With r²SCAN, we obtain for Zn4B2S6O25 [P-3] a vibrational contribution to the free energy at 50 K of 100 meV per atom, a vibrational contribution to the free energy at 100 K of 98 meV per atom, a vibrational contribution to the free energy at 200 K of 90 meV per atom, a vibrational contribution to the free energy at 298 K of 76 meV per atom, a vibrational contribution to the free energy at 600 K of 4 meV per atom and a vibrational contribution to the free energy at 1000 K of -141 meV per atom.
With r²SCAN, we obtain for CaO6SbTa [P-31c, trigonal] a vibrational contribution to the free energy at 50 K of 69 meV per atom, a vibrational contribution to the free energy at 100 K of 68 meV per atom, a vibrational contribution to the free energy at 200 K of 59 meV per atom, a vibrational contribution to the free energy at 298 K of 42 meV per atom, a vibrational contribution to the free energy at 600 K of -42 meV per atom and a vibrational contribution to the free energy at 1000 K of -210 meV per atom.
With r²SCAN, we obtain for Ag2Ga2S3Te [C2, monoclinic] a vibrational contribution to the free energy at 50 K of 30 meV per atom, a vibrational contribution to the free energy at 100 K of 24 meV per atom, a vibrational contribution to the free energy at 200 K of 1 meV per atom, a vibrational contribution to the free energy at 298 K of -33 meV per atom, a vibrational contribution to the free energy at 600 K of -178 meV per atom and a vibrational contribution to the free energy at 1000 K of -431 meV per atom.
With r²SCAN, we obtain for Cu3CrS4 [P-43m] a vibrational contribution to the free energy at 50 K of 41 meV per atom, a vibrational contribution to the free energy at 100 K of 38 meV per atom, a vibrational contribution to the free energy at 200 K of 22 meV per atom, a vibrational contribution to the free energy at 298 K of -3 meV per atom, a vibrational contribution to the free energy at 600 K of -122 meV per atom and a vibrational contribution to the free energy at 1000 K of -337 meV per atom.
Calculations on TiO(SO4)·H2O [P212121, orthorhombic] with r²SCAN yield a vibrational contribution to the free energy at 50 K of 134 meV per atom, a vibrational contribution to the free energy at 100 K of 132 meV per atom, a vibrational contribution to the free energy at 200 K of 125 meV per atom, a vibrational contribution to the free energy at 298 K of 112 meV per atom, a vibrational contribution to the free energy at 600 K of 43 meV per atom and a vibrational contribution to the free energy at 1000 K of -95 meV per atom.
Calculations on F2La2O7Ta2 [C2/m, monoclinic] with r²SCAN yield a vibrational contribution to the free energy at 50 K of 59 meV per atom, a vibrational contribution to the free energy at 100 K of 57 meV per atom, a vibrational contribution to the free energy at 200 K of 46 meV per atom, a vibrational contribution to the free energy at 298 K of 27 meV per atom, a vibrational contribution to the free energy at 600 K of -69 meV per atom and a vibrational contribution to the free energy at 1000 K of -253 meV per atom.
Calculations on AuCs3Te2 [R-3c, rhombohedral] with r2SCAN+rVV10 yield a vibrational contribution to the free energy at 50 K of 8 meV per atom, a vibrational contribution to the free energy at 100 K of -6 meV per atom, a vibrational contribution to the free energy at 200 K of -50 meV per atom, a vibrational contribution to the free energy at 298 K of -106 meV per atom, a vibrational contribution to the free energy at 600 K of -323 meV per atom and a vibrational contribution to the free energy at 1000 K of -671 meV per atom.
With r2SCAN+U+rVV10, we obtain for C4H20MnN2O10S2 [P-1, triclinic] a vibrational contribution to the free energy at 50 K of 212 meV per atom, a vibrational contribution to the free energy at 100 K of 211 meV per atom, a vibrational contribution to the free energy at 200 K of 206 meV per atom, a vibrational contribution to the free energy at 298 K of 196 meV per atom, a vibrational contribution to the free energy at 600 K of 147 meV per atom and a vibrational contribution to the free energy at 1000 K of 44 meV per atom.
With r2SCAN+U, we obtain for manganese orthotellurate [R-3, rhombohedral] a vibrational contribution to the free energy at 50 K of 63 meV per atom, a vibrational contribution to the free energy at 100 K of 62 meV per atom, a vibrational contribution to the free energy at 200 K of 52 meV per atom, a vibrational contribution to the free energy at 298 K of 35 meV per atom, a vibrational contribution to the free energy at 600 K of -54 meV per atom and a vibrational contribution to the free energy at 1000 K of -227 meV per atom.
Calculations on KNaNbO5Sm [P4/nmm, tetragonal] with r²SCAN yield a vibrational contribution to the free energy at 50 K of 58 meV per atom, a vibrational contribution to the free energy at 100 K of 55 meV per atom, a vibrational contribution to the free energy at 200 K of 43 meV per atom, a vibrational contribution to the free energy at 298 K of 23 meV per atom, a vibrational contribution to the free energy at 600 K of -77 meV per atom and a vibrational contribution to the free energy at 1000 K of -266 meV per atom.
With r²SCAN, we obtain for ZrFe4Si2 [Pnnm] a vibrational contribution to the free energy at 50 K of 45 meV per atom, a vibrational contribution to the free energy at 100 K of 43 meV per atom, a vibrational contribution to the free energy at 200 K of 31 meV per atom, a vibrational contribution to the free energy at 298 K of 10 meV per atom, a vibrational contribution to the free energy at 600 K of -96 meV per atom and a vibrational contribution to the free energy at 1000 K of -295 meV per atom.
Calculations on La2O4SeSi [Pbcm, orthorhombic] with r²SCAN yield a vibrational contribution to the free energy at 50 K of 65 meV per atom, a vibrational contribution to the free energy at 100 K of 62 meV per atom, a vibrational contribution to the free energy at 200 K of 50 meV per atom, a vibrational contribution to the free energy at 298 K of 29 meV per atom, a vibrational contribution to the free energy at 600 K of -70 meV per atom and a vibrational contribution to the free energy at 1000 K of -256 meV per atom.